First-principles data

We ran RPBE on r²SCAN geometries on the recoil ejection of OH from the surface of H-capped Si0.5Ge0.5(100)-(2×1) surface (one H per dimer atom) to which 19.6 O per nm² have been added (kick along the outward normal to the group OH as a whole, which has 1 O-Si bond to the surface and whose O lies 1.43 Å below the highest atom, 1.22 nm² cell at 0 K) (remark: not checked against measurements) and found that its neutral OH removal energy at frozen geometry is 5.47 eV.
When interstitial Fe in B-Nb2O5 (space group C2/c) is calculated with HSE06 (remark: a lower state may be missing; this method missed its lab check on levels), the zero-phonon transition energy for hole capture by the q = +2 defect is 2.60 eV, the relaxation energy for hole capture in charge state +2 is 1.12 eV, the average vibrational quantum for hole capture by a center of charge +2 is 67 meV, the lower limit on the Huang–Rhys factor for hole capture by a center of charge +2 is 16.7, the classical hole capture barrier (q = +2) is 0.49 eV and the emission maximum assuming radiative hole capture by a center of charge +2 is 1.48 eV.
We ran r²SCAN on HSE06 geometries on Lu incorporated on the Hf sublattice paired with Ta incorporated on the Hf sublattice in monoclinic HfO2 (space group P21/c) (charge -1, spin 1/2, about C1 symmetry, nucleus: Hf with 7 O at 2.06 to 2.25 Å, 3.43 Å from the atom with the most spin) (remark: hardly checked against measurements for such a metal; the isotropic part lacks core polarization) and found that its isotropic component of the ¹⁷⁷Hf hyperfine tensor is 11.0 MHz and its ¹⁷⁷Hf anisotropic hyperfine parameter b (A∥ = a + 2b) is 0.41 MHz.
When the band of the bend of OH bonded to Hf and Zr (mixed with the Zr-O stretch of OH bonded to Hf and Zr; the 3rd highest in wavenumber of 3 such; one mode per cell) at the reacting site after the step Zr-O-H* + HfCl4 → Zr-O-HfCl3* + HCl (earlier: ZrCl4 binds at O-H and loses Cl as HCl, then H2O replaces the grafted group's Cl with OH, releasing HCl (three times)) on Q³ α-cristobalite SiO2(101) surface (4.9 SiOH nm⁻²) (1.6 nm² cell) is calculated with r²SCAN+rVV10 (remark: the product may have lower forms), the contrib. of named motion to band is 53 %.
When vacancy-mediated migration of Li in Os (space group P63/mmc) (on Os's site, paired with a vacancy of Os) is calculated with RPBE on r²SCAN geometries (remark: the same calculation in r2SCAN missed its lab check on differences between solutes), the activation energy of diffusion with equilibrium vacancies is 5.50 eV and the activation energy of diffusion at a fixed vacancy concentration is 2.43 eV.
We ran HSE06 on r²SCAN geometries on interstitial H at the Lomer edge dislocation in C (space group Fd-3m) (Burgers vector 1/2⟨110⟩, line along ⟨110⟩, glide plane (001), core structure: 5/7 ring, one defect per 10.1 Å of line) (remark: the same calculation in r2SCAN missed its lab check in Si; the crystal between the cell's cores is strongly sheared) and found that its defect–dislocation binding energy at E_F = E_V + 0.03 eV, positive for attraction is 3.14 eV and its defect–dislocation binding energy at E_F = E_V + 4.49 eV, positive for attraction is 4.96 eV.
We ran rev-vdW-DF2 on the band of the skeletal bend at C bonded to three C and Ru (mixed with the C-C stretch of CH2 bonded to two C; skeletal bend at CH bonded to two C and Ru; the lower in wavenumber of 2 such; one mode per cell) at the reacting site after the step Ru(EtCp)2 → C14H17Ru* + H* (Ru(EtCp)2 dissociates at a C-H bond of an ethyl's CH3) on bare Ir(111) (1.0 nm² cell) (remark: not checked against measurements; the product may have lower forms) and found that its surface-normal component of the infrared intensity per cell is 0.1 km/mol.
We ran r2SCAN on an O atom (of a hydroxyl; neighbours Ga at 1.88 Å (which has 4 O), Ga at 1.89 Å (4 O); H at 0.998 Å; 1.0 Å from the defect) at an O vacancy holding two H (charge +2; as one H on metal and a hydroxyl; the missing O was bonded to 2 Ga and 2 Zn; nearest metals Ga at 1.9 Å, Zn at 1.9 Å, Ga at 2.4 Å, Zn at 2.5 Å and Zn at 3.3 Å) in Ga-Zn-O in the amorphous phase (Ga:Zn at. ratio 2:1) (remark: such values missed their lab check; a learned potential made the glass) and found that its ¹⁷O C_Q is 6.15 MHz and its electric-field-gradient (EFG) asymmetry η is 0.76.
We ran r2SCAN on an In atom (neighbours O at 2.12, 2.13, 2.18, 2.19, 2.25 and 2.43 Å; nearest metal Ga at 3.33 Å; 4.85 Å from the defect) at an O vacancy holding one H (charge 0; as H on metal; the missing O was bonded to 3 Ga and 1 Zn; nearest metals Ga at 1.7 Å, Ga at 1.9 Å, Ga at 2.5 Å, Zn at 2.7 Å and Ga at 3.6 Å) in amorphous In-Ga-Zn-O (In:Ga:Zn = 1:4:1) (remark: not checked against measurements; a learned potential made the glass; it may ionize in a larger cell; this method's Ga and In couplings were 30 to 70% too small in two measured radicals; the isotropic part lacks core polarization; this form is never the stable one in HSE06) and found that its a_iso(¹¹⁵In) is 257 MHz, its ¹¹⁵In hyperfine interaction along the principal axis of weakest coupling is 253 MHz, its principal ¹¹⁵In hyperfine coupling constant of intermediate magnitude is 253 MHz and its ¹¹⁵In hyperfine interaction along the principal axis of strongest coupling is 265 MHz.
When the elementary step *Al(CH3CH(CH2)CH3)2Cl → *Al(CH3CH(CH2)CH3)Cl + *CH3CH(CH2)CH3 over the Al–Ru-terminated RuAl (110) facet is calculated with rev-vdW-DF2 (remark: this method puts whole depositions too far uphill), the ΔE of reaction with adsorbates at infinite separation is -0.25 eV.
When an adsorbed Au monomer on Mo(110) stretched biaxially by 1.5% is calculated with RPBE (remark: the same calculation in r2SCAN+rVV10 missed its lab check on metal adatoms), the E_ad, free-atom reference (negative for exothermic adsorption) is -3.169 eV.
We ran r2SCAN on an O atom (neighbours Ga at 1.81 Å (which has 4 O), Zn at 1.93 Å (4 O), Zn at 1.98 Å (5 O); 3.11 Å from the defect) at an O vacancy holding one H (charge -1; as H on metal; the missing O was bonded to 2 Ga and 1 Zn; nearest metals Zn at 1.7 Å, Ga at 1.9 Å, Zn at 2.5 Å, Zn at 3.0 Å and Ga at 3.1 Å) in amorphous Ga-Zn oxide (Ga:Zn = 1:1) (remark: such values missed their lab check; a learned potential made the glass; metals trap two of the electrons; includes a lasting rearrangement of the glass) and found that its ¹⁷O C_Q is 4.19 MHz and its electric-field-gradient (EFG) asymmetry η is 0.45.
When Zr incorporated on the Y sublattice paired with an Y-site vacancy in cubic Y2O3 (space group Ia-3) (charge -1, spin 1/2, on the Y site with 6 O at a mean 2.28 Å and the Y site with 6 O at a mean 2.28 Å, about C1 symmetry, nucleus: O with 3 Y at 2.28 to 2.40 Å, with the most spin) is calculated with r²SCAN on HSE06 geometries (remark: this charge is never the stable one), the e²qQ/h for ¹⁷O is -14.2 MHz and the atomic spin population (Voronoi partitioning) is 0.788 electrons.
We ran ωB97M-V//r²SCAN+rVV10 on the reaction Al* + 3 F* + NMe3(g) → Al vacancy + AlF3(NMe3)(g) at a top Al atom (originally bonded to 6 F) on α-AlF3(01-12) at its sixfold site (1.92 nm² cell) (remark: not checked against measurements) and found that its overall ΔE per removed atom is 3.46 eV.
We ran r²SCAN+rVV10 on cubic zinc-blende GaN with 8.33% of the cations substituted by Li and 16.7% by Si (stress-free, one quasi-random Ga36Si8Li4N48 cell) (remark: not checked against measurements) and found that its energy difference from the wurtzite phase, E − E_wurtzite is 53.7 meV per formula unit.
We ran DD-PBE0 + transition-state theory with r²SCAN prefactors on hydrogen interstitial (H_i) in a-In-Sn-Zn-O with In:Sn:Zn = 1:1:1 (mean over samples) (remark: a learned potential made the glass; the activation energy is too high, to judge by measurements on In-Ga-Zn oxides) and found that its log₁₀(D / cm² s⁻¹) at 100 °C for E_F = E_CBM, including trapping at q = -1 is -19.5, its log₁₀(D / cm² s⁻¹) at 200 °C for E_F = E_CBM, including trapping at q = -1 is -15.7, its log₁₀(D / cm² s⁻¹) at 300 °C for E_F = E_CBM, including trapping at q = -1 is -13.3 and its log₁₀(D / cm² s⁻¹) at 400 °C for E_F = E_CBM, including trapping at q = -1 is -11.5.
We ran r²SCAN+rVV10//rev-vdW-DF2 on the CH3CHCH2* → CH2CHCH2* + H* step on Ni-terminated δ-Ni2Si(100), indexed with b < a < c, at an Si precoverage of 13.4 nm⁻² (1.05 nm² cell) (remark: not checked against measurements; the surface itself rearranges) and found that its ΔE of reaction with adsorbates at infinite separation is -0.38 eV.
When an O atom (bonded to 1 Ga and 2 Zn; 3.34 Å from the defect) at an O vacancy (charge 0; the missing O was bonded to 4 Zn; nearest metals Zn at 1.5 Å, Zn at 1.6 Å, Zn at 1.7 Å, Zn at 2.9 Å and Zn at 3.2 Å) in amorphous In-Ga-Zn oxide (In:Ga:Zn = 5:1:6) is calculated with HSE06 on r²SCAN geometries (remark: such values missed their lab check; a learned potential made the glass), the ¹⁷O C_Q is 5.40 MHz.
We ran ωB97M-V//ωB97X-D3(BJ) on the gas-phase protolysis SiH2INH2 + NH3 → SiH2(NH2)2 + HI (remark: this method missed its lab check on activation energies; a lower saddle may exist) and found that its 298 K enthalpy of the transition structure for elementary step 1 of 2 on the singlet PES relative to infinitely separated reactants is 33.4 kJ mol⁻¹.
When the reaction Hf(OCH3)2* + F* + CH3OH(g) → Hf(OCH3)3* + HF(g) at a top Hf atom (originally bonded to 6 F) on HfF4(-111) (1.78 nm² cell) is calculated with rev-vdW-DF2//r²SCAN+rVV10 (remark: not checked against measurements; a state may be metastable), the reaction energy of the ligand's uptake is 0.26 eV.
We ran rev-vdW-DF2 on the band of the rock of CH3 bonded to C (mixed with the rock of CH3 bonded to N; the higher in wavenumber of 2 such; one mode per cell) at the reacting site after the step N-H* + Hf(NEtMe)4 → N-Hf(NEtMe)3* + HNEtMe on β-Si3N4(0001) with 6.0 NH2 and 6.0 NH per nm² (1.5 nm² cell) (remark: such values missed their lab check in r2SCAN+rVV10; the product may have lower forms) and found that its harmonic frequency is 1053 cm^-1.
When the reaction of Si(SiH3)2(OH)-H with H3O⁺ in water that cleaves the Si-H bond by acid hydrolysis (cluster model of silicon) (3 further explicit waters, etchant at 1 mol/L, direct path with no adduct) is calculated with B3LYP-D4/C-PCM (remark: this method missed its lab check; probably too high, as the hydronium must stay beside the bond), the Gibbs free energy at 25 °C of the upper point relative to the lower point (points taken from the ωB97M-V barrier) is 121.0 kJ mol⁻¹.
We ran ωB97M-V//ωB97X-D3(BJ) on gaseous Ru(NH2)F4 and found that its energy of the quartet relative to the doublet is 27.4 kJ/mol.
When an In atom (bonded to 5 O and 1 H; to 6 O without the defect; 2.36 Å from the defect) at an O vacancy holding one H (charge +1; as H on metal; the missing O was bonded to 3 In; nearest metals In at 2.0 Å, In at 2.5 Å, In at 3.2 Å, In at 3.3 Å and Ga at 3.5 Å) in amorphous In-Ga-Zn-O (In:Ga:Zn = 3:2:1) is calculated with r2SCAN (remark: not checked against measurements; a learned potential made the glass; without the cell's charged background, about 0.2 eV higher per unit of positive charge; with the core hole its sign may differ), the ΔE_B(In 1s, initial state) with respect to the pristine-film In average is -0.22 eV and the In 1s binding energy shift without final-state effects, relative to the same atom in the absence of the defect is 0.24 eV.
When a substitutional Sb impurity paired with a substitutional Si impurity in alpha-Ge (at the measured lattice, charge +1, C3v symmetry, local vibrational mode: the highest of 2, 2-fold degenerate) is calculated with RPBE, the harmonic frequency calculated in the 64-atom host supercell with one k-point is 393 cm^-1.
We ran HSE06 on La incorporated on the Al sublattice in alpha-Al2O3 (space group R-3c) (in its lowest form at each charge) (remark: not checked against measurements) and found that its ΔV_rel (q = +1, E_F = E_V) is 18.6 Å3 and its ΔV_rel (q = +1, E_F = E_C) is 26.8 Å3.
We ran r²SCAN with HSE06 band edges on Fe on Al's site in GaAl3P4 (space group P-43m) (an ordered alloy, with the pure elements as reservoirs) (remark: not checked against measurements) and found that its formation energy with the Fermi level at midgap is 2.11 eV and its preferred defect charge q with the electron chemical potential at mid-gap is 0.00 e.
We ran RPBE//r²SCAN+rVV10 on the etch step (*NH)2(*O)SiF + HF(g) → (*NH)2SiF2 + *OH (HF breaking the Si-O back bond, with a neighbouring group of the surface as the proton's relay) on amorphous Si2N2O terminated with 1.7 NH2, 3.4 OH and 3.4 NH groups per nm² (at the Si that starts bonded to F at 1.59, O at 1.64, N at 1.69 and N at 1.71 Å, whose 1.64 Å bond breaks, 1.18 nm² cell) (remark: r2SCAN+rVV10 missed its lab check on barriers; its edge-sharing tetrahedra may be unusually reactive; one patch of a glass that a learned potential made; one site of one small amorphous model; the surface is metastable, as it has a lower form) and found that its energy barrier from the adsorbed reactants to the transition state is 1.78 eV, its transition-state energy relative to the separated reactants is 1.21 eV, its E_a (reverse) is 1.60 eV and its overall activation barrier ΔE‡ (largest uphill difference between any state and a subsequent one) is 1.78 eV.
We ran B3LYP-D4/C-PCM on the fifth transition state in the aqueous cleavage of the Si-O bond of Si(OH)3-OSi(CH3)3 (a cluster model of a silylated oxide or low-k film) by H3PO4 (3 further explicit waters, etchant at 1 mol/L, associative path; at this point: Si-O breaks) and found that its Si–O distance to the leaving group is 2.246 Å and its abs(ν_imag) is 118 cm^-1.
When an N atom (in C2H5N; bonded to 2 C, and to 2 W of the surface) of the adsorbed product of the step NMe2* → MeN=CH2* + H* (earlier: NMe2 is adsorbed alone) on clean W(110) surface (coverage 0.88 per nm²) is calculated with r²SCAN+rVV10 (remark: the product may have lower forms), the d_min(N–C) is 1.46 Å, the largest bonded N–C distance is 1.47 Å, the smallest r(N–W) to a substrate atom is 2.10 Å, the longest N–W bond length to the surface is 2.22 Å and the height relative to the topmost heavy atom of the surface before adsorption is 1.7 Å.
When the reaction Me-amd* → CH3NC(CH3)NCH2* + H* on Ru(10-15) precovered with 23.6 B per nm² (1.35 nm² cell, Me-amd: N,N'-dimethylacetamidinate) is calculated with r²SCAN+rVV10//rev-vdW-DF2 (remark: the same calculation in rev-vdW-DF2 missed its lab check on clean surfaces' barriers; the barrier may be far too high, as the path may not begin at the reactant's lowest pose; the surface itself rearranges; the search may have missed a lower arrangement of the layer; the barrier may be too low, as DFT didn't follow the whole path), the change in apparent activation energy relative to the clean surface, both measured from the gas phase is 0.01 eV.
We ran HSE06 ΔSCF on r²SCAN geometries on La incorporated on the Hf sublattice paired with an O-site vacancy in ordered Hf0.5Zr0.5O2 (space group Pc) (polar orthorhombic phase, Hf and Zr in alternate (001) planes, charge +1, on the O site with 2 Hf at 2.04 to 2.13 Å and 1 Zr at 2.17 Å, atom: Hf with 6 O at 1.99 to 2.23 Å, 2.4 Å from the defect) (remark: such values missed their lab check, which had only other elements; the frozen core may make Hf's shifts 10 to 20% too large) and found that its Hf 4f core-level shift relative to the perfect crystal is 0.18 eV.